compound	system	functional	remark	energy measured from the phase-separated perovskites 0.5 SrTiO₃ + 0.5 CaZrO₃ [meV per formula unit]
(111) SrTiO₃/CaZrO₃ perovskite SL	alternating 2 and 2 cation planes, zero stress	HSE06 on r²SCAN+rVV10 geometries	not checked against measurements	108.7